Cr substituting for Zn in chalcopyrite ZnGeP2 in I-42d (1 in 8) was studied in MACE-MPA-0 (machine-learned potential), where its substitution energy equals 0.99 eV.

Within PET-OMAD-S (machine-learned potential), lutetium substituting for titanium (LuTi) (3-fold site) in epsilon-TiO (1/18 substitution) is found to have a substitution energy of 0.95 eV.

Within SCAN, phosphorus substituting for nitrogen (PN) (site 1 of 3) in orthorhombic TiMg$_{2}$SiN$_{4}$ in Pmn2$_{1}$ (1/16 substitution) (remark: doubtful: it includes the strain energy of another functional's geometry) is found to have a substitution energy of 3.58 eV.

Within optPBE-vdW, mercury substituting for sodium (HgNa) in rhombohedral sodium silver fluoride (NaAgF$_{2}$) in R$\bar{3}$m (1/7 substitution) (remark: doubtful: it includes the strain energy of another functional's geometry) is found to have a substitution energy of 4.69 eV.

Within MACE-MPA-0 (machine-learned potential), cobalt substituting for aluminum (CoAl) in B20 AlPt in P2$_{1}$3 (1/16 substitution) is found to have a substitution energy of 2.06 eV.

Within vdW-DF3-opt2, tellurium substituting for phosphorus (TeP) (site 2 of 5) in monoclinic In$_{6}$P$_{5}$As in Pm (1/10 substitution) (remark: doubtful: it includes the strain energy of another functional's geometry) is found to have a substitution energy of 0.45 eV.

Within GGA-PBEsol, cadmium substituting for antimony (CdSb) in cubic copper indium antimonide (Cu$_{4}$InSb) in F$\bar{4}$3m (1/4 substitution) (remark: doubtful) is found to have a substitution energy of -0.59 eV.

Within r²SCAN+D3(BJ), tin substituting for phosphorus (SnP) in tetragonal ordered CdGe$_{0.5}$Si$_{0.5}$P$_{2}$ in I$\bar{4}$ (1/20 substitution) (remark: doubtful: it includes the strain energy of another functional's geometry) is found to have a substitution energy of 1.88 eV.